Simulation summary

r²SCAN predicts that CoSbAs (P21/c) has an elastic constant C46 of -27.2 GPa.

r²SCAN gives Zn2CuY8 (C2/m, no. 12) an elastic constant C44 of 38.7 GPa, an elastic constant C55 of 8.2 GPa, an elastic constant C66 of 36.1 GPa, an elastic constant C15 of 0.1 GPa, an elastic constant C25 of 1.7 GPa and an elastic constant C35 of -6.4 GPa.

r²SCAN gives Fe5CoAl6 (P2/m) an elastic constant C46 of 18.5 GPa.

r²SCAN gives Ga2PdY2 (P4/mbm, no. 127) (remark: elastically unstable) an elastic constant C11 of 79.9 GPa, an elastic constant C12 of 120 GPa, an elastic constant C13 of 61.6 GPa, an elastic constant C33 of 143 GPa, an elastic constant C44 of 59.7 GPa and an elastic constant C66 of 53.5 GPa.

r²SCAN predicts that In2Pt3Si (Cmcm, no. 63) has an elastic constant C11 of 212 GPa, an elastic constant C12 of 128 GPa, an elastic constant C13 of 91.4 GPa, an elastic constant C22 of 193 GPa, an elastic constant C23 of 112 GPa and an elastic constant C33 of 338 GPa.

r²SCAN gives AgCaP (P-62m, no. 189) an elastic constant C11 of 129 GPa, an elastic constant C12 of 42.0 GPa, an elastic constant C13 of 45.2 GPa, an elastic constant C33 of 136 GPa and an elastic constant C44 of 47.1 GPa.

r²SCAN predicts that Ru3W (P6_3/mmc, no. 194) has an elastic constant C11 of 548 GPa, an elastic constant C12 of 230 GPa, an elastic constant C13 of 208 GPa, an elastic constant C33 of 631 GPa and an elastic constant C44 of 175 GPa.

r2SCAN+U predicts that Ba4CaMn2MoO12 (R3m) has an elastic constant C11 of 173 GPa, an elastic constant C12 of 66.3 GPa, an elastic constant C13 of 58.7 GPa, an elastic constant C33 of 192 GPa, an elastic constant C44 of 9.4 GPa and an elastic constant C14 of -4.7 GPa.

r²SCAN predicts that Al6NiFe5 (Cmmm, no. 65) has an elastic constant C11 of 210 GPa, an elastic constant C12 of 102 GPa, an elastic constant C13 of 120 GPa, an elastic constant C22 of 216 GPa, an elastic constant C23 of 113 GPa and an elastic constant C33 of 159 GPa.

r2SCAN+U+rVV10 predicts that titanium trichloride (C2/c, no. 15) has an elastic constant C11 of 51.0 GPa, an elastic constant C12 of 16.7 GPa, an elastic constant C13 of 4.4 GPa, an elastic constant C22 of 46.5 GPa, an elastic constant C23 of 5.9 GPa and an elastic constant C33 of 25.6 GPa.

r²SCAN gives Sr2Au3InAl4 (P-4m2) an elastic constant C11 of 125 GPa, an elastic constant C12 of 35.2 GPa, an elastic constant C13 of 63.1 GPa, an elastic constant C33 of 114 GPa, an elastic constant C44 of 38.3 GPa and an elastic constant C66 of 27.0 GPa.

r²SCAN gives Ir2YB2 (Fddd, no. 70) an elastic constant C11 of 228 GPa, an elastic constant C12 of 167 GPa, an elastic constant C13 of 218 GPa, an elastic constant C22 of 347 GPa, an elastic constant C23 of 144 GPa and an elastic constant C33 of 260 GPa.